1. ZrGeTe4 (space group Cmc21), neutral Ge vacancy, Ge-rich: r²SCAN+rVV10 E_form 1.5 eV
2. Pb2SiSe4 (space group P21/c), neutral Se vacancy, Se-rich: r²SCAN E_form 2.1 eV
3. Ca2IrO4 (space group P-62m), neutral O vacancy, O-rich: r²SCAN E_form 3.7 eV
4. Cu₃InTe₄ (space group I4̄2m), neutral In vacancy (V_{In}), In-rich: r²SCAN E_form 2.7 eV
5. GaSbTeZn (space group R3m), neutral Te vacancy (V_{Te}), Te-rich: r²SCAN+rVV10 E_form 3.3 eV
6. Heusler AlPd₂Zr, neutral Pd vacancy (V_{Pd}), Pd-rich: r²SCAN E_form 1.2 eV
7. AlInO₄Zn (space group R3m), neutral O vacancy (V_{O}), O-rich: r²SCAN E_form 4.6 eV
8. Er5Ge3N (space group P63/mcm), neutral N vacancy, N-rich: r²SCAN E_form 3.3 eV
9. As₂Br₂Cd₃Hg (space group Pmma), neutral Br vacancy (V_{Br}), Br-rich: r²SCAN E_form 2.4 eV
10. Pb2Bi2S5 (space group Pnma), neutral S vacancy, S-rich: r²SCAN+rVV10 E_form 1.8 eV
11. InNb₃O₉ (space group Cc), neutral Nb vacancy (V_{Nb}), Nb-rich: r²SCAN E_form 13.4 eV
12. BaCu₂GeS₄ (space group P3₁21), neutral S vacancy (V_{S}), S-rich: r²SCAN E_form 2.1 eV
13. GeLiSbTe₃ (space group P1), neutral Te vacancy (V_{Te}), Te-rich: r²SCAN+rVV10 E_form 1.8 eV
14. SrPdGe3 (space group I4mm), neutral Sr vacancy, Sr-rich: r²SCAN E_form 3.5 eV
15. lithium dysprosium tungstate (LiDyW₂O₈) (space group P2/c), neutral O vacancy (V_{O}), O-rich: r²SCAN E_form 5.3 eV
16. Cu₂Mn₃O₈ (space group C2/m), neutral O vacancy (V_{O}), O-rich: r²SCAN+U E_form 2.5 eV
17. Li4Co2Si3O10 (space group C2/c), neutral O vacancy, O-rich: r²SCAN+U E_form 5.5 eV
18. CuPm₆S₅ (space group C2/m), neutral S vacancy (V_{S}), S-rich: r²SCAN E_form 5.0 eV
19. Mg3V2O8 (space group Cmce), neutral V vacancy, V-rich: r²SCAN E_form 13.2 eV
20. Ni₂SeTaTe (space group Pnma), neutral Se vacancy (V_{Se}), Se-rich: r²SCAN+rVV10 E_form 2.7 eV
21. alpha-zirconium tungstate, neutral O vacancy (V_{O}), O-rich: HSE E_form 4.8 eV
22. double perovskite SFWO, neutral Fe vacancy (V_{Fe}), Fe-rich: r²SCAN+U E_form 1.7 eV
23. GeNa₂Se₃ (space group P2₁/c), neutral Se vacancy (V_{Se}), Se-rich: r²SCAN+rVV10 E_form 1.4 eV
24. ErNaO₆Ti₂ (space group Pmn2₁), neutral O vacancy (V_{O}), O-rich: r²SCAN E_form 5.7 eV
25. Ir₃La₃O₁₁ (space group Pn3̄), neutral O vacancy (V_{O}), O-rich: r²SCAN E_form 2.8 eV
26. Ni2FeSbO6 (space group R3), neutral Fe vacancy, Fe-rich: r²SCAN+U E_form 7.6 eV
27. AgIrS₂ (space group P2₁/m), neutral Ir vacancy (V_{Ir}), Ir-rich: r²SCAN E_form 3.0 eV
28. orthorhombic sodium tantalum oxide (space group Pnma), neutral O vacancy (V_{O}), O-rich: r²SCAN E_form 6.4 eV
29. Mg2CdZnS4 (space group I-42m), neutral Cd vacancy, Cd-rich: r²SCAN+rVV10 E_form 4.8 eV
30. K₂MnO₇V₂ (space group P4̄2₁m), neutral vanadium vacancy (Vac_{V}), V-rich: r²SCAN+U E_form 10.4 eV
31. NaS₄Zr₂ (space group R3̄m), neutral S vacancy (V_{S}), S-rich: r²SCAN E_form 4.0 eV
32. Hf₅Si₃ (space group P6₃/mcm), neutral Hf vacancy (V_{Hf}), Hf-rich: r²SCAN E_form 2.4 eV